Compound	Space group	Case	Method	Remark	⁷³Ge principal hyperfine coupling constant of smallest magnitude [MHz]	⁷³Ge principal hyperfine coupling constant of intermediate magnitude [MHz]	Principal component of A(⁷³Ge) with the largest absolute value [MHz]
diamond-cubic germanium	#227	substitutional Mn impurity (MnGe), at the measured lattice, charge -2, spin 5/2, about Td symmetry, nucleus: Ge with 4 Ge at 2.44 to 2.45 Å, 8.0 Å from the atom with the most spin, mean of 12 alike	HSE06	the isotropic part lacks core polarization	-0.58	-0.58	-0.66